* In2CN2O2 [P-3m1]: PBEsol (remark: without LO-TO splitting) highest zone-center phonon frequency 2129 cm⁻¹
* RbAmO2F2 [R-3m]: PBEsol (remark: doubtful) longest distance from Rb to its first shell of neighbours 3.055 Å